the reaction Al(CH3)F* → AlF* + CH3* on Mo(321) / RPBE//rev-vdW-DF2 / activation barrier relative to the adsorbed reactant 0.05 eV
Ru(PF3)5* → Ru(PF3)4* + PF3* on Ru(0001) precovered with 3.8 N atoms/nm², supercell area of 1.59 nm² / optB88-vdW//rev-vdW-DF2 (remark: the same calculation in rev-vdW-DF2 missed its lab check on clean surfaces' barriers; the barrier may be too high, as the path starts above the reactants' lowest state; further bonds break past the saddle) / activation barrier relative to the adsorbed reactant 1.07 eV / TS energy vs. gas-phase reactant 0.18 eV